Calculated properties

HSE06 ΔSCF on r²SCAN+rVV10 geometries predicts that a surface O atom (bonded to Si, and to Ta of the adsorbate; accepting an H bond from N; level with the adsorbate-free surface's top heavy atom) beside intact adsorbed TaCl5 on β-Si3N4(0001) with 6.0 OH and 6.0 NH per nm² (coverage 0.67 per nm²) (remark: its lab check passed, but had no case like this; the surface is metastable, as it has a lower form; a bond of the surface opens) has an E_B(O 1s) (adsorbate-free surface E_vac = 0, calibrated to one experimental line) of 536.62 eV. DFT (r2SCAN) predicts that Ca_i migration in alpha-beryllium oxide (path: the lowest for long-range travel within one plane, charge +2) (remark: depends on the cell's size; not checked against measurements) has a lowest principal value of the elastic dipole difference, saddle point minus orientation-averaged ground state (positive = expansive) of -9.1 eV, an intermediate principal value of the saddle-point elastic dipole tensor relative to the orientation-averaged ground state (positive = expansive) of -7.0 eV and a largest eigenvalue of ΔP_ij = P_ij(saddle) − ⟨P_ij(ground state)⟩ averaged over orientations (positive for lattice expansion) of 16.0 eV. r²SCAN+rVV10 predicts that one H2 molecule in amorphous SnO2 network (at one cell's bottleneck, in a ring of 4 Sn and 4 O atoms, centred 1.63 Å from the nearest atom of the undisturbed glass, closest contact H to O 1.95 Å, at the transition state) (remark: a learned potential made the glass; for the intact gas, which may also react with the glass; a lower path may be missing) has a harmonic vibrational frequency of the guest's highest mode with the glass atoms frozen of 4270 cm-1, a 2nd highest harmonic frequency from the guest-only partial Hessian of 1190 cm-1, a 3rd highest harmonic frequency from the guest-only partial Hessian of 1060 cm-1, a 4th highest harmonic eigenfrequency of the guest with the glass immobilised of 830 cm-1 and a 5th highest harmonic eigenfrequency of the guest with the glass immobilised of 550 cm-1. DFT (r2SCAN) predicts that a Ga atom (bonded to 5 O; 3.66 Å from the defect) at an O vacancy holding two H (charge 0; as two H on metals; the missing O was bonded to 3 Ga; nearest metals Ga at 1.9 Å, Ga at 1.9 Å, Ga at 2.1 Å, Ga at 3.1 Å and Ga at 3.6 Å) in non-crystalline In-Ga oxide of metal composition In:Ga = 1:5 (remark: not checked against measurements; a learned potential made the glass; with the core hole its sign may differ) has an initial-state Ga 1s core-level shift (CLS) from the mean Ga binding energy in the defect-free film of -0.12 eV and an initial-state contribution to the Ga 1s binding energy shift, referenced to the same atom with no defect present of -0.11 eV. ωB97M-V/SMD//B3LYP-D4 predicts that the aqueous reaction TiF3-OSi(OH)3 + HF (Ti–O cleavage, Ti silicate cluster model) (3 extra explicit H2O, [etchant] = 1 M, incoming ligand coordinates to the metal first) (remark: this method missed its lab check; the metal has fewer neighbors than in many solids, so may react far more easily than its film; the metal may hold too few waters; ωB97M-V's barriers on metals are below measured ones; forms with a further bridge, which can be much lower, were left out) has a ΔG‡ at 25 °C (maximum rise in G from the reactants or any prior minimum) of 40.8 kJ/mol and a log10 of the Eyring rate constant per bond (s⁻¹) at 25 °C and 1 M etchant of 5.6. DFT (r2SCAN) predicts that an In atom (bonded to 6 O; 2.80 Å from the defect) at interstitial H (charge -1; as a hydroxyl; nearest metals Ga at 2.3 Å, Zn at 2.6 Å, Ga at 2.6 Å, In at 2.8 Å and Zn at 2.9 Å) in amorphous phase of In-Ga-Zn-O with 1:4:1 cation stoichiometry (remark: such values missed their lab check, which had only other elements; a learned potential made the glass; metals trap two of the electrons, and in HSE06 such forms are almost never as stable as charge +1; includes a lasting rearrangement of the glass) has a quadrupole coupling constant C_Q of ¹¹⁵In of -197 MHz and an asymmetry parameter η of the electric field gradient tensor of 0.80. hybrid DFT (HSE06) predicts that a B dopant on an Al site paired with interstitial H (B_Al–H_i) in AlN (aluminum nitride) (charge 0, spin 1/2, about Cs symmetry, nucleus: Al with 4 N at 1.89 to 1.93 Å, 3.13 Å from the atom with the most spin, mean of 2 alike) (remark: this charge is never the stable one; the isotropic part lacks core polarization) has an isotropic ²⁷Al HFCC of 19.9 MHz and a ²⁷Al anisotropic hyperfine constant b (A∥ = a + 2b) of 1.42 MHz. PBEsol on r²SCAN geometries gives W_i migration in MoP (molybdenum phosphide) (space group P-6m2) (remark: not checked against measurements) an E_int − E_min, with E_int for the true interstitial and E_min for the lowest-energy form, on a host site of 0.04 eV. r²SCAN+rVV10//rev-vdW-DF2 gives the reaction N2H4* → 2 NH2* on Mo(321) precovered with 1.2 PhEt per nm² (1.67 nm² cell, PhEt: ethylbenzene) (remark: the same calculation in rev-vdW-DF2 missed its lab check on clean surfaces' barriers) an activation energy (E_a) relative to the adsorbed reactant state of 0.19 eV and a reverse barrier referenced to the products adsorbed separately of 4.03 eV. HSE06 ΔSCF on r²SCAN+rVV10 geometries predicts that a surface Ga atom (bonded to 3 O, and to O of the adsorbate; 0.9 Å below the adsorbate-free surface's top heavy atom) beside the adsorbed product of the step O-H* + O-AlMe(OiPr)* → (O)2Al(OiPr)* + CH4 (earlier: AlMe2(OiPr) monomer binds at O-H and loses Me as CH4) on amorphous InGaZnO4 with a surface OH density of 6.9 nm⁻² (adsorbed at a surface density of 0.86 × 10¹⁴ per cm²) (remark: its lab check passed, but had no case like this; one small patch, and a learned potential made the glass; the surface is metastable, as it has a lower form; its calibration, in a metal, may not carry over; the product may have lower forms) has an E_B(Ga 2p3/2) (adsorbate-free surface E_vac = 0, calibrated to one experimental line) of 1122.88 eV. RPBE on r²SCAN+rVV10 geometries predicts that a tetragonal PbZr0.5Ti0.5O3(001) thin film (space group P4mm) with rhodium (001) top and bottom electrodes shorted together (16 cation planes thick, ending in (Zr,Ti)O2 below and PbO above, ordered alloy, fcc Rh strained to fit the film, single domain, polarized away from the top interface) (remark: the same calculation in HSE06 missed its lab check; the electrode is strained by up to 6.0%; an interface reacted) has an electron barrier Φ_e at the interface with negative bound polarization charge of 1.05 eV, an n-type SBH (polarization into the interface) of 0.62 eV, a φ_Bp at the interface where P points from the electrode into the film of 1.44 eV and a hole barrier Φ_h at the interface with positive bound polarization charge of 1.87 eV. DFT-PBEsol gives F on N's site in a stack of amorphous HfO2 between TiN(001) electrodes (in the electrode's outer plane at interface 1, at a site bonded to 5 Ti, 8.6×10¹³ per cm²) (remark: one site in one model; not checked against measurements) an E^f at E_F of the metal electrode, vs. F2 and N2 molecules of -1.82 eV. r²SCAN ΔSCF gives an Al atom (bonded to 1 N at 2.07 Å and 5 Ti at 2.65 to 3.00 Å; bonded to the added N; in the electrode's outer plane) at interstitial N (0.3 Å outside the electrode's outer plane) in a stack of amorphous HfO2 layer between (001)-oriented Ti3AlC electrodes (remark: atoms' shifts narrowly missed their lab check; one small model of the interface; the stack's own moments are left out; the frozen core made Al's shifts 12% off in test molecules) an Al 2p XPS chemical shift from the mean line of the electrode interior in the defect-free stack of 0.10 eV. ωB97X-D3(BJ) gives the vapor-phase conversion of Si(CH3)3(OCH3) and Al(CH3)3 into Si(CH3)4 and Al(CH3O)(CH3)2 by exchange of ligands an entropy of reaction at 298 K and 1 bar of -17.9 J/(mol K) and a change in zero-point energy on reaction of 4.1 kJ/mol. r²SCAN+rVV10 predicts that the reaction Si-O + HCl → Si-Cl + H-O of one molecule with one Si-O bond in amorphous HfSiO4 network (encounter complex before reaction at one typical 1.62 Å bond, first shell of attacked Si: 4 O, of departing O: 2 Si, angle at O 138°) (remark: a learned potential made the glass; other bonds change too) has a Bader charge on the attacked Si atom of 3.26 e, a leaving O Bader charge of -1.59 e, a Bader effective charge of the Cl atom originating from the molecule of -0.45 e and a QTAIM charge of the transferred H atom of 0.43 e. r²SCAN on HSE06 geometries predicts that a Sn dopant on an In site paired with interstitial O (Sn_In–O_i) in c-indium oxide (charge 0, spin 1/2, on the In site with 6 O at a mean 2.19 Å, about C1 symmetry, nucleus: In with 6 O at 2.11 to 2.22 Å, 2.11 Å from the atom with the most spin) (remark: this charge is never the stable one; the isotropic part lacks core polarization) has an isotropic part of the ¹¹⁵In hyperfine interaction of -63.8 MHz and an axial hyperfine parameter b for indium-115 (with A∥ = a + 2b) of -1.72 MHz. PBEsol on r²SCAN+rVV10 geometries gives the short-circuited TiN(111)/wz-Al0.67Sc0.33N(0001)/TiN(111) heterostructure with each electrode terminated by its Ti plane (8 cation planes thick, ordered alloy with zigzag chains of the rarer cation, rock-salt TiN strained to fit the film, single domain, with Y in place of all the outermost cations at its top interface, at the top electrode) (remark: the same calculation in r2SCAN+rVV10 missed its lab check; the electrode is strained by up to 5.6%; an interface reacted; carriers spilled into the film in r2SCAN+rVV10, so barriers and fields reflect a pinned band edge, not the interface; includes any change in the interface's bonding) a change in electron barrier height on polarisation reversal (pointing away from the electrode minus towards it) of -1.55 eV. r²SCAN+rVV10 predicts that a shorted capacitor of tetragonal (P4mm) BaTiO3 (001) between Ru(0001) electrodes (11 cation planes thick, ending in BaO, hcp Ru strained to fit the film, single domain, planes counted from the interface that the polarization points away from) (remark: not checked against measurements; an interface reacted) has a local density of states at the Fermi energy in cation plane 1 of 0.027 per eV per cation, a local density of states at the Fermi energy in cation plane 2 of 0.0078 per eV per cation, a local density of states at the Fermi energy in cation plane 3 of 0.00017 per eV per cation, a local density of states at the Fermi energy in cation plane 4 of 0.00033 per eV per cation, a local density of states at the Fermi energy in cation plane 5 of 4.1e-06 per eV per cation and a local density of states at the Fermi energy in cation plane 6 of 5.1e-05 per eV per cation. hybrid DFT (HSE06) predicts that a N dopant on a C site paired with a Si vacancy (N_C–V_Si) in 3C-silicon carbide (3C polytype, charge -1, spin 1, about C3v symmetry, nucleus: Si with 4 C at 1.83 to 1.91 Å, 1.83 Å from the atom with the most spin, mean of 6 alike) (remark: the isotropic part lacks core polarization) has an eigenvalue of A(²⁹Si) closest to zero of 10.3 MHz, a median-magnitude eigenvalue of A(²⁹Si) of 11.2 MHz and a largest-magnitude principal value of the ²⁹Si hyperfine tensor of 12.0 MHz. HSE06 ΔSCF on r²SCAN geometries predicts that an O atom (neighbours Ga at 1.83 Å (which has 4 O), Zn at 1.93 Å (4 O), Zn at 1.93 Å (4 O)) in amorphous phase of In-Ga-Zn-O with 1:3:6 cation stoichiometry (quenched structure 7, no defects) (remark: not checked against measurements; a learned potential made the glass) has an O 1s XPS binding energy shift vs. the mean over O atoms in the defect-free film of -0.07 eV. r²SCAN+rVV10 predicts that an F atom (bonded to 3 Co of the surface) of the adsorbed product of the step WF6 → WF5* + F* on Co(0001) (clean surface) (adsorbed at a surface density of 1.19 × 10¹⁴ per cm²) (remark: the product may have lower forms) has a minimum F–Co bond distance to the substrate of 2.01 Å, a maximum F–Co bond distance to the substrate of 2.03 Å and a height z (z = 0 at the top heavy atom of the adsorbate-free surface) of 1.4 Å. PBEsol on HSE06 geometries gives a Be dopant on a Ga site paired with a Cl dopant on an O site (Be_Ga–Cl_O) in β-gallium oxide (space group C2/m) (charge +1, spin 1/2, on the Ga site with 4 O at a mean 1.84 Å and the O site with 3 Ga at a mean 1.91 Å, about C1 symmetry, nucleus: Ga with 4 O at 1.82 to 1.88 Å, 3.27 Å from the atom with the most spin) (remark: the isotropic part lacks core polarization) an A_iso(⁶⁹Ga) of -33.1 MHz and a dipolar hyperfine coupling T(⁶⁹Ga) (A∥ = A_iso + 2T) of 0.78 MHz. r²SCAN with half a core hole gives an O atom (neighbours Ga at 1.97 Å (which has 5 O), In at 2.24 Å (4 O), In at 2.24 Å (6 O), In at 2.28 Å (5 O); 2.61 Å from the defect) at an O vacancy (charge 0; the missing O was bonded to 3 In and 1 Ga; nearest metals In at 1.7 Å, In at 2.0 Å, Ga at 2.4 Å, In at 2.7 Å and In at 3.6 Å) in non-crystalline In-Ga oxide of metal composition In:Ga = 3:1 (remark: such values missed their lab check; a learned potential made the glass) an O K-edge XAS onset shift vs. the same atom in the defect-free structure of -0.36 eV and an O K-edge XAS spectral centroid relative to that of the same atom in the absence of the defect of -0.07 eV. PBE0-D3(BJ)//ωB97X-D3(BJ) gives the gas-phase dissociative electron attachment e⁻ + LaH(OiPr)2 → LaH(OiPr) + OiPr⁻ (remark: not checked against measurements) a thermodynamic threshold energy at 0 K of 3.02 eV.